Computed values

We ran r2SCANh on CaTa$_{2}$O$_{6}$ (Pnma) (remark: without LO-TO splitting) and found that its highest phonon wavenumber at q = 0 (without LO–TO splitting) is 921 cm⁻¹.
When CuNi$_{3}$O$_{6}$ (Cmmm) is calculated with r2SCANh, the highest magnetic moment on any atom is 0.74 μ_B and the magnetization is 0.13 T.